When Ni2PtCu4Al3 in P3m1 (at 16 GPa) is calculated with SG4, the atomic volume is 12.5 A^3/atom.
We ran DFT (r2SCAN) on Cu2SnAs2 in #122 and found that its atomic volume is 20.5 A^3/atom.
We ran DFT (r2SCAN) on Ag2CdGeTe3S in #1 (P1 order with 50% unlike pairs) and found that its atomic volume is 29.6 A^3/atom.
We ran PET-OMAD-S (machine-learned potential) on Zr2CuAsP in #156 (at 2.5 GPa) and found that its atomic volume is 16.5 A^3/atom.
When MoCu4 in I4/m is calculated with DFT (PBEsol), the atomic volume is 12.3 A^3/atom.
We ran DFT (r2SCAN) on Ga8Bi4As3Sb in #156 and found that its atomic volume is 28.1 A^3/atom.
When YScTaNbO8 in #3 (+3% uniaxial strain along [100]) is calculated with MACE-MPA-0 (machine-learned potential), the atomic volume is 12.7 A^3/atom.
We ran DFT (PBEsol) on Ti3Re8Al in #156 (-1.5% biaxial strain in the (0001) plane) and found that its atomic volume is 15.6 A^3/atom.